Computed values

the fcc Ag(111)/rhombohedral Sb2Te2Se(0001) interface was studied in r2SCAN+rVV10 (remark: this method failed a lab check: work of separation), where its work of separation equals 0.765 J/m².
Within r2SCAN+rVV10 with HSE06 band edges, hexagonal CuScO2(11-20) covered by rocksaline MgMoN2(10-12) is found to have a valence offset (film less substrate) of 0.971 eV and a conduction offset (film less substrate) of -1.40 eV.
Within r2SCAN meta-GGA, Sn-doped Cu is found to have a slope of the stacking-fault energy of -6.47 mJ/m² per at.%, a stacking-fault energy of the pure metal of 51.1 mJ/m² and a volume added per dissolved atom of 10.6 Å³.
the junction between GeSn (12.5% Sn) and SiSn (9.375% Sn), (001) orientation, at the in-plane lattice constant of Ge0.98438Sn0.01562 was studied in HSE06 + SOC, where its electron barrier from the first layer into the second equals -0.505 eV, its hole barrier from the first layer into the second equals 0.645 eV, its theoretical first layer's gap equals 0.382 eV and its theoretical second layer's gap equals 0.522 eV.
Within r2SCAN+rVV10 with HSE06 band edges, hexagonal WSe2(0001) covered by rock-salt MgO(100) is found to have a valence offset (film less substrate) of -1.21 eV and a conduction offset (film less substrate) of 4.07 eV.
Within r2SCAN+rVV10, Pm-3m ScPt(110) on F-43m SiC(100) is found to have a shortest distance across of 2.05 Å.
Within r2SCAN+rVV10, the hexagonal Mg(0001)/hexagonal CdS(0001)A interface (remark: this method failed a lab check: work of separation) is found to have a work of separation of 1.10 J/m².
L12 Fe3Ga was studied in r2SCAN meta-GGA, where its bulk modulus equals 173 GPa.
The (310) facet of spinel ZnGa2O4 (#227) was studied in r2SCAN meta-GGA (remark: may be polar), where its surface energy equals 1.6 J/m².
Within HSE06 hybrid DFT, Ca3AlAs3 (#62) is found to have a theoretical band gap of 1.4 eV.
P63/mmc MoS2(0001) on Fm-3m RbI(100) was studied in r2SCAN+rVV10 with HSE06 band edges, where its valence offset (film less substrate) equals 0.277 eV and its conduction offset (film less substrate) equals -2.88 eV.
Hf2ZnN (Cmcm) was studied in r2SCAN+rVV10, where its work of adhesion to MgO(001) by r2SCAN+rVV10 equals 1.47 J/m².